Formula & Space group & Case & Method & Remark & net magnetization [Bohr magnetons per atom] \\
\hline
Ag$_{2}$RuBr$_{6}$ & R$\bar{3}$, #148 & - & BEEF-vdW & - & 0.22 \\
PdNi$_{4}$ & - & film, in (110) orientation,, ~9 Å slab cut parallel to {100} of the cubic parent structure, with Pt occupying the outermost Pd sites & r²SCAN & - & 0.68 \\
Fe5Pt4Ni & Pmmm & (110) surface, 6.5 Å film & r²SCAN & - & 1.79 \\
(100)-oriented ScMn$_{2}$Al$_{5}$ surface & I4/mmm, #139 & thickness t = 3.9 Å & r²SCAN & - & 0.97 \\
NdSbTe & P4/nmm & (001) surface, 9.2 Å film & r2SCAN+SOC & doubtful: the cells may be in different spin or electronic states, so their differences needn't come from the stated change & 1.00 \\
(100)-oriented Cr$_{5}$Al surface & Cmmm, #65 & thickness t = 8.2 Å & BLYP & doubtful & 0.38 \\
YTi2Ir2 & - & (100) film, about 8 Å thick (on the ordered crystal's own axes), with Pt for the outermost Ir & r²SCAN & - & 0.33 \\
MnAgAl2 & P4/mmm & (110) surface, 5.9 Å film & r²SCAN & - & 0.82 \\
SrPdMnGe2 & I-4m2 & - & rev-vdW-DF2 & - & 0.61 \\
(110)-oriented Sc$_{5}$Co$_{4}$Ga surface & P4/mmm, #123 & thickness t = 8.8 Å & PBEsol & - & 0.00 \\
Fe$_{4}$IrAl$_{5}$ & P4/mmm, #123 & - & HISS & doubtful: the run may have ended in a false, metastable or unconverged electronic or spin state & 0.76 \\
(100)-oriented Cd$_{4}$MnS$_{4}$Se surface & I$\bar{4}$, #82 & thickness t = 18.3 Å & HSE06 & - & 0.50 \\
CoAuIn & P3m1 & - & HSE06 & - & 0.61 \\
vanadium sesquioxide (V$_{2}$O$_{3}$) & R$\bar{3}$, #148 & (11$\bar{2}$0) slab, thickness t = 9.5 Å & r²SCAN & - & 0.80 \\
(110)-oriented B2 neptunium arsenide surface & - & thickness t = 14.6 Å & PBEsol & - & 1.97 \\
(110)-oriented Co$_{3}$Ga$_{2}$Al surface & P4/mmm, #123 & thickness t = 4.0 Å & PBEsol & - & 0.33 \\
(110)-oriented Mn$_{2}$Ag$_{2}$AsS$_{6}$ surface & C2/m, #12 & thickness t = 5.1 Å & HSE06 & not the ground state & 0.82 \\
(110)-oriented IrCo$_{2}$Ni$_{2}$Al$_{5}$ surface & P4mm, #99 & thickness t = 8.2 Å & PBEsol & - & 0.00 \\
(10$\bar{1}$0)-oriented Fe$_{5}$Sn surface & P$\bar{3}$m1, #164 & thickness t = 7.1 Å & HISS & - & 2.45 \\
tolbachite (copper(II) chloride) & - & 2D sheet, 5-layer slab & rev-vdW-DF2 & - & 0.31 \\
CrAu$_{4}$ & I4/m, #87 & - & LDA & - & 0.73 \\
MnTa$_{2}$F$_{12}$ & P$\bar{1}$, #2 & - & HSEsol & - & 0.33 \\
PdFe$_{6}$ & C2/m, #12 & - & SCAN+rVV10 & - & 2.40 \\
(11$\bar{2}$0)-oriented Ir$_{2}$CoZn surface & R3m, #160 & thickness t = 8.1 Å & BEEF-vdW & - & 0.58 \\
Mn3Ga2Al2 & - & (100) film, about 8 Å thick (on the ordered crystal's own axes) & LDA+SOC & - & 0.97 \\
U2SbN2 & I4/mmm & - & HISS & - & 0.65 \\
FeCo$_{4}$Pt$_{5}$ & Pmmm, #47 & - & r2SCAN-L & - & 1.23 \\
(100)-oriented Fe$_{2}$Al surface & I4/mmm, #139 & thickness t = 7.2 Å & rMS-RPBEl & - & 1.67 \\
CoPd$_{7}$Pt & Imm2, #44 & - & r²SCAN & - & 0.54 \\
Fe$_{3}$Si$_{4}$ & C2/m, #12 & - & r²SCAN & - & 0.74 \\
CrCoNiPt & Pmmm, #47 & - & r²SCAN & - & 1.08 \\
MgMnTe$_{2}$ & P$\bar{4}$m2, #115 & - & PBEsol+U+SOC & not the ground state & 1.25 \\